Computed values

We ran DFT (r2SCAN) on the (10-12) surface of Fe2Co3Ga in P-3m1 and found that its work function Φ is 4.79 eV.
We ran HSE06+D3 on Li3(CO3)(OH) in P21/c, #14 and found that its calculated smallest direct gap is 7.38 eV, its density ρ is 2.08 g/cm3 and its signed distance to the hull of all other phases (positive above) is 19 meV per atom.
We ran DFT (r2SCAN) on CaPd2Ga2 in I4/mmm and found that its average volume per atom is 18.7 Å³/atom.
We ran DFT (PBEsol) on La11AgAl6B60 in P4/mmm and found that its shear modulus is 115 GPa and its Young's modulus (Y) is 278 GPa.
When intermetallic BaRh2Sn(0001) surface in P63/mmc, #194 (alternative termination) is calculated with DFT (r2SCAN), the surface energy per unit area is 0.84 J/m2.
When the magnesium scandium tin oxide Mg2Sc2Sn2O9 in P-3c1, #165 is calculated with hybrid DFT (HSE06), the calculated bandgap energy is 4.81 eV.
We ran DFT (r2SCAN) on the (130) surface of tantalum gallium silicide Ta3GaSi5 in C2, #5 and found that its surface energy per unit area is 2.28 J/m2.
We ran r²SCAN+U+rVV10 on the lithium nickel scandium oxide LiNi2ScO4 in Cmmm, #65 and found that its calculated smallest direct gap is 3.64 eV.
We ran DFT (r2SCAN) on LaLu(BO3)2 in P-1, #2 and found that its enthalpy of formation is -3.31 eV atom⁻¹.
When KSr2ThRhZn3 in P3m1, #156 is calculated with DFT (r2SCAN), the bulk elastic modulus is 20 GPa.
When the potassium sodium fluoride KNaF2 in P63/mmc, #194 is calculated with r²SCAN+rVV10, the bulk elastic modulus is 45 GPa.
When Sc15HfIrSi15O56 in C2 is calculated with DFT (r2SCAN), the density ρ is 4.81 g/cm3, the signed distance to the hull of all other phases (positive above) is 93 meV per atom and the atomization energy per atom is 6.73 eV atom⁻¹.
When GaOF in Pmmn, #59 is calculated with rev-vdW-DF2, the net magnetic moment μ is 0.00 μB per atom.
When intermetallic Sc2Co3Ga(0001) surface in R-3m, #166 is calculated with RPBE (remark: on (0001), next to Co and Sc), the dissociation barrier of adsorbed N2 (RPBE) is 0.53 eV and the final-state energy EFS for N2 dissociation (adjacent fragments, RPBE) is -1.94 eV.
When Al2SF4 in P42/n, #86 is calculated with DFT (r2SCAN), the average volume per atom is 12.4 Å³/atom.
Experimentally, Ga2O3 (R-3c) has a density of 6.4666 g/cm³ (α, corundum). Experimentally, Ga2O3 (C2/m) has a cohesive energy of 4.94 eV per atom (heats of formation). We ran r²SCAN+rVV10 on corundum-type Ga2O3 and found that its density ρ is 6.50 g/cm3, its signed distance to the hull of all other phases (positive above) is 6 meV per atom and its atomization energy per atom is 5.06 eV atom⁻¹.
When the tantalum cobalt germanide Ta2Co3Ge in P63/mmc, #194 is calculated with DFT (r2SCAN), the average volume per atom is 12.9 Å³/atom.
We ran r²SCAN+D4 on the hafnium titanium vanadium telluride Hf2TiVTe2 in P4mm, #99 (remark: the magnetic order is undecided) and found that its net magnetic moment μ is 0.26 μB per atom.
When KLaVO4 in P4/nmm is calculated with DFT (r2SCAN), the enthalpy of formation is -2.97 eV atom⁻¹.
We ran DFT (r2SCAN) on the (01-18) surface of strontium lanthanum hafnium nitride SrLaHf2N4 in R-3m, #166 and found that its surface energy per unit area is 0.96 J/m2.
We ran r²SCAN+U+rVV10 on the titanium tin fluoride TiSnF8 in P21, #4 and found that its average volume per atom is 15.1 Å³/atom.
When Y8CuSc7O16(O2)8 in Cm, #8 is calculated with DFT (r2SCAN), the calculated bandgap energy is 0.58 eV.
When ZnAl6As4Se4 in P-421m, #113 is calculated with r²SCAN+rVV10, the shear modulus is 35 GPa and the Young's modulus (Y) is 88 GPa.
We ran DFT (r2SCAN) on Ca3V2H4Si2O8 in P-1, #2 and found that its density ρ is 3.07 g/cm3, its signed distance to the hull of all other phases (positive above) is 212 meV per atom and its atomization energy per atom is 5.16 eV atom⁻¹.
We ran DFT (r2SCAN) on the strontium zirconium antimonide SrZrSb in P4/nmm, #129 and found that its average volume per atom is 29.5 Å³/atom.
In the lab, CuAsSe2 (phase not stated) shows a formation enthalpy of -73.8 kJ/mol (298 K, EMF). We ran r²SCAN+rVV10 on CuAsSe2 in Cmc21, #36 and found that its enthalpy of formation is -0.13 eV atom⁻¹.
When Mg4TeSe3 in R3m, #160 is calculated with hybrid DFT (HSE06), the calculated smallest direct gap is 2.46 eV.
When K4MgSi2Se2 in P-42m, #111 is calculated with r²SCAN+rVV10, the average volume per atom is 29.5 Å³/atom.
When LiMg4RhF12 in I41md is calculated with DFT (r2SCAN), the enthalpy of formation is -3.31 eV atom⁻¹.
When the cesium niobium tin antimonide CsNb3SnSb4 in P6/mmm, #191 is calculated with r²SCAN+rVV10, the net magnetic moment μ is 0.00 μB per atom.
We ran DFT (r2SCAN) on U4CN3 in R-3m, #166 and found that its average volume per atom is 15.1 Å³/atom.
When inverse Heusler Mn2CoSi in F-43m, #216 is calculated with the study of a magnetic slab (r²SCAN), the calculated surface Eg (insulating spin channel) is 0.00 eV.